DFT results

## zinc-blende GaAs [F-43m], (110) surface, 8.0 Å film
DFT-LDA results
E_vac − E_CBM: 4.12 eV
experimental value: electron affinity 4.07 eV (single crystal, (110) face, photoelectric threshold minus gap)

## ordered AlP₀.₇₅Sb₀.₂₅ [R3m, #160], germanium dopant on an aluminum site (GeAl) (site 4 of 4), 1 in 16
DFT (PBEsol) results
lattice parameter along the a axis: 3.992 angstrom
unit-cell parameter c: 38.99 angstrom
avg. dopant–NN distance (4 neighbors): 2.436 angstrom
relative change in mean atomic volume: 0.132 %

## ZnHg3S4 [P-43m]
PBE+D3 results
energy of mixing ΔE_mix (reference states: HgS and ZnS, both in space group F4̄3m): 10.84 meV atom⁻¹

## GdErV2O8 [I-4m2]
PET-OMat-S (machine-learned potential) results
volume: 13.8 Å³ per atom